When Ag(111) on TiO2(110) (rutile structure) is calculated with r2SCAN+rVV10, the spacing is 2.02 Å.

We ran r2SCAN meta-GGA on La8Ge5I (I-4) and found that its work of adhesion to Mg(0001) by r2SCAN is 1.13 J/m² and its wetting ratio with Mg(0001) by r2SCAN is 0.926.

We ran r2SCAN with HSE06 band edges on gallium antimonide (001) with a nickel overlayer (remark: this method failed a lab check: a barrier's change between two contacts on one III–V crystal; this method failed a lab check: a barrier's change between two nitrides or other such compounds on Si or Ge) and found that its electron barrier is 0.377 eV and its hole barrier is 0.161 eV.

We ran r2SCAN+rVV10 on bct indium(101) on hexagonal niobium gallium carbide (0001) and found that its work of separation is 3.28 J/m², its shortest distance across is 2.94 Å and its contact potential is -0.791 eV.

We ran r2SCAN meta-GGA on germanium(110) with a europium overlayer and found that its interface energy is -2.02 J/m².

We ran r2SCAN+rVV10 on 4H silicon carbide (10$\bar{1}$0) on B1 magnesium oxide (100) and found that its work of separation is 1.19 J/m², its shortest distance across is 1.68 Å and its interface dipole is 1.78 eV.

We ran r2SCAN+rVV10 with HSE06 band edges on wurtzite-stannite Cu$_2$HgSiS$_4$(110) deposited on tetragonal tin dioxide (100) and found that its valence offset (film less substrate) is 2.65 eV and its conduction offset (film less substrate) is 1.43 eV.

We ran HSE06 + spin-orbit coupling on InP/Hg0.375Mg0.625Se on InP(110) and found that its hole barrier from the first layer into the second is 0.435 eV, its computed first layer's gap is 1.38 eV and its computed second layer's gap is 1.68 eV.

We ran r2SCAN+rVV10 on hexagonal carbon(0001) on rhombohedral CaPdF$_6$(01$\bar{1}$2) and found that its shortest distance across is 2.56 Å and its interface dipole is -2.12 eV.

When P6222 CrSi2(10-10) on Pnma Sb2S3(100) is calculated with r2SCAN+rVV10, the shortest distance across is 2.25 Å.

When cubic cesium chloride (110) deposited on monoclinic arsenic trisulfide (010) is calculated with r2SCAN+rVV10 with HSE06 band edges, the valence offset (film less substrate) is -0.732 eV and the conduction offset (film less substrate) is 3.15 eV.

When orthorhombic silver copper sulfide (100) on rhombohedral KNdTe$_2$(0001) is calculated with r2SCAN+rVV10, the work of separation is 0.524 J/m², the shortest distance across is 2.85 Å and the interface dipole is 2.53 eV.